DFT results

HSE06, on the structure from r²SCAN+U, of the electrons alone, at long wavelengths predicts that SrLaGd2Cu2TaO10 [P-1] has a refractive index of 2.150 and a refractive index anisotropy (Δn) of 0.142.

r²SCAN0, of the electrons alone, at long wavelengths predicts that RbLuYSbO6 [C2, no. 5] has a refractive index of 1.726 and a refractive index anisotropy (Δn) of 0.142.

PBE0, of the electrons alone, at long wavelengths predicts that Ca4ZrTi3Si4O20 [P-1] has a refractive index of 1.904 and a refractive index anisotropy (Δn) of 0.149.

PBEsol+U, of the electrons alone, at long wavelengths predicts that KNaMo2O4 [C2/m, no. 12] has a refractive index of 2.080 and a refractive index anisotropy (Δn) of 0.311.

B3LYP, of the electrons alone, at long wavelengths predicts that Ti9Sn4O26 [C2/m] has a refractive index of 2.166 and a refractive index anisotropy (Δn) of 0.428.

HSE06, on the structure from r²SCAN+U, of the electrons alone, at long wavelengths gives CaVO3 [P2_1/c, no. 14] a refractive index of 2.451 and a refractive index anisotropy (Δn) of 0.116.

HSEsol, of the electrons alone, at long wavelengths gives TiV2O6 [Amm2] a refractive index of 2.608 and a refractive index anisotropy (Δn) of 0.104.

HSE06, on the structure from r²SCAN+U, of the electrons alone, at long wavelengths gives FeAl2V3O12 [C2/m] a refractive index of 2.174 and a refractive index anisotropy (Δn) of 0.214.

r²SCAN, of the electrons alone, at long wavelengths gives ordered Ge0.5Si0.5As [Cm, no. 8] a refractive index of 2.212 and a refractive index anisotropy (Δn) of 0.497.

r²SCAN+U, of the electrons alone, at long wavelengths predicts that NbVO5 [P2_1/c, no. 14] has a refractive index of 2.207 and a refractive index anisotropy (Δn) of 0.055.

PBEsol+U, on the structure from r²SCAN+rVV10, of the electrons alone, at long wavelengths predicts that Mn4Sb2S7 [P-1, no. 2] has a refractive index of 3.525 and a refractive index anisotropy (Δn) of 0.394.

r²SCAN+U, of the electrons alone, at long wavelengths gives TiV2O7 [R-3] a refractive index of 2.179 and a refractive index anisotropy (Δn) of 0.004.